First-principles data

Q: What does SCAN+rVV10 give for a Ge_Si center in K2SiP2 in #72 (1 in 6) (remark: doubtful: it includes the strain energy of another functional's geometry)?
A: The energy of substitution is 0.7 eV.

Task: estimate the DFT (LDA) result for a (10-10)-oriented GaBiTe2 surface in #166 (5.1 Å film).
Answer: IP 4.6 eV

Task: estimate the DFT (r2SCAN) result for a film, in (110) orientation, of NbRuRhAl (about 8 Å thick).
Answer: electronic density of states near the Fermi level (within about 0.2 eV) 0.557 states/eV per atom

Task: estimate the rev-vdW-DF2 result for a two-dimensional structure of SnPtSe4 in #12 (1 layer).
Answer: calculated electronic band gap 0.8 eV

Q: What does BEEF-vdW give for the (010) surface of Rb2ZnAsH in P21/m (8.4 Å film)?
A: The calculated electronic band gap is 0.8 eV.

Q: What does HSE06+D3(BJ) give for a P_Sb center (next to 3 Se and 3 Te) in Sb2Se2Te in #160 (1 in 14) (remark: doubtful: it includes the strain energy of another functional's geometry)?
A: The energy of substitution is 0.9 eV.

Task: estimate the DFT (r2SCAN) result for a Ga_Sn center (site 2 of 3) in La2PdCu3Sn4 in #21 (1 in 12).
Answer: energy of substitution -0.1 eV

Task: estimate the SevenNet-0 (machine-learned potential) result for a neutral V_N center (next to 1 Cr, 1 Ti and 4 Zr) in Zr2Ti2CrN5 in #139 (50-atom cell, from the pure elements).
Answer: formation energy E_f 2.5 eV

Task: estimate the r2SCAN+D3(BJ)-ATM+SOC result for a (110)-oriented TaRh2Ga surface in #123 (8.1 Å film).
Answer: work function φ 4.6 eV

Task: estimate the DFT-PBEsol result for a film, in (010) orientation, of SrSn2Se3 (about 11 Å thick (on the ordered crystal's own axes), with Te for the outermost Se).
Answer: average distance from each atom to its closest neighbor 2.861 Å, vertical height h between the lowest and highest atoms 10.29 Å and first-neighbor distance from a substitutional site to the film's host atoms 2.945 Å

Q: What does vdW-DF3-opt2 give for a film, in (010) orientation, of Hf2S3 (about 11 Å thick, with Se for the outermost S)?
A: The electronic density of states near the Fermi level (within about 0.2 eV) is 0.383 states/eV per atom.

Task: estimate the DFT (r2SCAN) result for a Nb_Zr center in Zr2Si in #140 (1 in 16).
Answer: a 6.594 Å, lattice parameter c 5.290 Å, average bond length at the dopant site (15 nearest neighbors) 3.180 Å and lattice volume change on a per-atom basis -1.216 %